Simulation summary

compound & symmetry & theory & E_surf [J/m²] \\
\hline
Ni3Ir13(031) slab & Amm2, orthorhombic & r2SCAN & 2.55 \\